DFT results

According to HSE, LuMg₅ in P4/mmm, No. 123 has a density of states within about 0.2 eV of the Fermi energy of 0.333 states/eV per atom.

According to HSE, SbGa₂NAs₂ in Imm2, No. 44 has a computed Eg of 0.00 eV.

According to HSE, BiZnBaNa in F-43m, No. 216 (on the lattice of NaBaHgBi) has a mean NN distance of 3.532 angstrom and an average nearest-neighbor distance at the 8-coordinate Zn site of 3.532 angstrom.

At the TPSS level, PtIrGe₂Si₂ in R-3m, No. 166 (remark: doubtful: it includes the strain energy of another functional's geometry) shows a formation enthalpy of -0.31 eV per atom.

According to r2SCAN+rVV10, Cu₄CoNb in F-43m, No. 216 (remark: doubtful: a missing or small moment may come from starting with too little spin, or none) has a density of states within about 0.2 eV of the Fermi energy of 0.378 states/eV per atom.

At the GGA-PBEsol level, Fe₁₇La₂ in R-3m, No. 166 shows a volumetric mass density of 8.308 g/cc, a mean NN distance of 2.443 angstrom, a lattice parameter a of 8.355 angstrom, a c-axis lattice parameter of 12.17 angstrom and an average nearest-neighbor distance at the 19-coordinate La site of 3.097 angstrom.

At the SCAN level, BaIn2Te4 in I422 (remark: doubtful: it includes the strain energy of another functional's geometry) shows a formation enthalpy of -0.89 eV per atom.

According to r²SCAN, CoFeSi in P3m1, No. 156 has a density of states within about 0.2 eV of the Fermi energy of 0.232 states/eV per atom, a DOS spin polarization near EF of 95.41 % and a highest spin magnetic moment among all atomic sites of 2.865 μB.